Q: What does DD-PBE0 on HSE06 geometries give for S on Si's site next to Sn on Si's site in diamond cubic Si (space group Fd-3m) (charge +1, spin 1/2, about C3v symmetry, nucleus: Si with 4 Si at 2.35 to 2.36 Å, 8.12 Å from the atom with the most spin, mean of 3 alike) (remark: probably depends on the cell's size; the isotropic part lacks core polarization)?
A: The ²⁹Si isotropic hyperfine coupling constant is -9.91 MHz and the ²⁹Si dipolar hyperfine coupling T (A∥ = a_iso + 2T) is -0.24 MHz.

Q: What does r2SCAN give for an O atom (bonded to 2 In and 2 Zn; 2.70 Å from the defect) at an O vacancy with one H 3.9 Å away (charge -1; as H on metal; the missing O was bonded to 2 In and 1 Ga; the metals nearest to the vacant site are In at 1.6 Å, In at 2.0 Å, In at 2.9 Å, In at 3.5 Å and Ga at 3.5 Å) in a-InGaZnO4 (low density, 5.24 g/cc) (remark: not checked against measurements; a learned potential made the glass; metals trap two of the electrons, and in HSE06 such forms are almost never as stable as charge +1; without the cell's charged background, about 0.2 eV higher per unit of positive charge; with the core hole its sign may differ)?
A: The initial-state oxygen 1s core-electron binding energy minus its mean value in the film without defects is -0.11 eV and the ΔE_B(O 1s, initial state) with respect to the same site in the defect-free cell is 0.13 eV.

Task: estimate the HISS result for the C-vacancy pair (CO–VO) in monoclinic gallium oxide (O sites with 4 Ga ligands, mean bond length 2.01 Å, and 3 Ga ligands, mean bond length 1.87 Å, net spin moment 1 μB when the charge is +3 and 0 μB when it is +2) (remark: one charge is never the lowest (negative U); the pair isn't bound at some charges; the host also self-traps holes; from an extrapolated curve; such barriers missed their lab check, and real ones can be far lower).
Answer: classical hole-capture energy barrier from the crossing of the configuration-coordinate curves, initial charge +2 0.05 eV

Task: estimate the HSE06 result for F interstitial in 4:2:3 (In:Ga:Zn) amorphous In-Ga-Zn oxide (remark: a learned potential made the glass; not checked against measurements; a lower hop is often missed; one hop doesn't show how mobile it is).
Answer: σ(E_m,min) over sites, F single hop, q = -1 0.59 eV

Task: estimate the r2SCAN molecular dynamics result for the recoil ejection of Hf from the surface of bare HfN(100) (kick along the outward normal to the Hf atom, which has 5 Hf-N bonds to the surface and lies 0.14 Å below the highest atom, 0.82 nm² cell at 0 K, one trajectory after a recoil of 10.5 eV).
Answer: upward displacement of the Hf atom at 178.86 fs 3.53 Å and upward displacement of the Hf atom at 226.57 fs 4.02 Å

Task: estimate the PBEsol result for gallium at the coincidence-lattice interface between the (001) faces of Mo and TiN (0.79 nm² of interface per solute atom, surface cell ratio 8:9, relative rotation 45°, residual TiN strain -0.7% / -0.7%) (remark: the same calculation in r2SCAN missed its lab check; an idealized interface, with no sites tried inside the TiN).
Answer: change in ideal work of separation per segregant atom, Rice-Wang thermodynamic model, segregant on the TiN fracture surface (negative if embrittling) 2.59 eV

Task: estimate the RPBE//rev-vdW-DF2 result for NH2NH* on C6H6-precovered Mo(110), 1.7 C6H6 nm⁻² (A = 1.75 nm²) (remark: the same calculation in rev-vdW-DF2 missed its lab check on clean surfaces).
Answer: E_f (vs. NH3(g), H2(g)) 0.98 eV

Q: What does PBEsol ΔSCF on r2SCAN+rVV10 geometries give for a Cl atom (in ClH2Si; bonded to Si) of the adsorbed product of the step O-H* + SiH2Cl2 → O-SiH2Cl* + HCl on hydroxylated anatase TiO2(001), with 4.7 terminal OH per nm² (coverage 0.78 per nm²) (remark: its lab check passed, but had no case like this; the real surface's full reconstruction is left out; the product may have lower forms)?
A: The Cl 2p3/2 core-level binding energy (CLBE, from the surface's pre-adsorption vacuum level, aligned to one measured peak) is 205.07 eV.

Q: What does HSE06-D3(BJ)//r2SCAN+rVV10 give for the etch step (*O)SiF3 + CH3F(g) → *OCH3 + SiF4(g) (CH3F breaking the last Si-O back bond; once the site has reacted with 1 HF) on α-quartz SiO2(0001) with 9.7 F per nm² (1.44 nm² cell) (remark: not checked against measurements; other bonds change too)?
A: The E_rxn (non-interacting products minus non-interacting reactants) is -0.13 eV, the final-state energy relative to the separated reactants (products still adsorbed) is -0.31 eV and the desorption energy of the gas-phase product is 0.18 eV.

Q: What does r2SCAN+rVV10 give for polar orthorhombic (Pca21) HfO2 with Sc on 12.5% of the cation sites and compensating vacancies on 3.12% of the O sites (clamped to the polar phase's (001) plane at -2% biaxial strain, in its own lowest orientation, one quasi-random Hf28Sc4O62 cell) (remark: not checked against measurements)?
A: The calculated VBM–CBM gap (counting any defect levels) is 4.3 eV.

Task: estimate the r2SCAN ΔSCF result for the In-In pair (InHf–InHf) in m-hafnium oxide (charge 0, atom: In with 6 O at 2.08 to 2.31 Å, part of the defect) (remark: such values missed their lab check, which had only other elements).
Answer: In 3d BE shift referenced to the indium-on-hafnium defect with charge -1 0.47 eV, initial-state term of ΔE_B(In 3d) (reference: In on the Hf site, defect charge -1) 0.50 eV and core-hole screening contribution to the In 3d binding-energy shift with respect to substitutional In_Hf with charge -1 -0.03 eV

Task: estimate the PBEsol result for the band of the bend of SiH bonded to two Ge and Si (the lower in wavenumber of 2 such; one mode per cell) at the reacting site before the step H* + H* → H2(g) (at neighbouring atoms of two dimers in one row (Si-H and Si-H)) on otherwise clean Si0.25Ge0.75(001)-2×1 (simulation cell of 2.5 nm²).
Answer: ν̃_harm 534 cm-1

Q: What does r2SCAN+rVV10//rev-vdW-DF2 give for SiFN(CH3)2* dissociation to SiN(CH3)2* and F* on Mo/Si-terminated t-MoSi2(110) (remark: the same calculation in rev-vdW-DF2 missed its lab check)?
A: The E_TS − E_IS, with the adsorbed reactant as initial state is 0.97 eV.

Q: What does r2SCAN give for a Ga atom (with a share of the trapped electrons; neighbours O at 1.86, 1.87 and 1.93 Å; nearest metal Ga at 2.47 Å; 1.64 Å from the defect) at an O vacancy holding one H (charge -1; as H on metal; the missing O was bonded to 1 In, 2 Ga and 1 Zn; nearest metals Ga at 1.6 Å, Ga at 1.8 Å, Zn at 2.5 Å, In at 2.8 Å and Ga at 3.3 Å) in amorphous In-Ga-Zn oxide (In:Ga:Zn = 2:3:1) (remark: such values missed their lab check; a learned potential made the glass; metals trap two of the electrons, and in HSE06 such forms are almost never as stable as charge +1)?
A: The ⁷¹Ga NMR quadrupolar coupling parameter C_Q is 28.1 MHz and the asymmetry parameter η of the electric field gradient tensor is 0.18.

Task: estimate the LAK with a full core hole on r2SCAN geometries result for an O atom (neighbours Zn at 1.97 Å (which has 4 O), Zn at 1.97 Å (4 O), In at 2.17 Å (6 O), In at 2.30 Å (6 O)) in amorphous In-Zn oxide (In:Zn = 2:1) (defect-free, quenched sample 2, 1 eV broadening, energy scale calibrated to ZnO's measured peak) (remark: not checked against measurements; a learned potential made the glass).
Answer: σ_peak (O K-edge absorption, 1st of 3 peaks) 1.36 Mb, σ_abs at O K-edge peak 2 of 3 0.65 Mb and O K-edge XANES peak cross-section (peak 3 of 3) 0.41 Mb

Task: estimate the PBEsol on HSE06 geometries result for Be on Al's site in α-Al2O3 (space group R-3c) (charge 0, spin 1/2, about C1 symmetry, nucleus: O with 3 Al at 1.87 to 2.00 Å, with the most spin).
Answer: isotropic ¹⁷O HFCC -24.7 MHz, anisotropic ¹⁷O hyperfine coupling constant b (A∥ = a + 2b) -84.0 MHz, electric quadrupole interaction constant eQV_zz/h of O-17 -7.91 MHz and Voronoi atomic spin population ρ 0.544 electrons